DFT (r2SCAN) run on Ag₂MgSc₂ [P4/mbm, no. 127] finished: ε_2 at 3 eV excluding the intraband (Drude) term = 5.9, ε_2 at 5 eV excluding the intraband (Drude) term = 6.2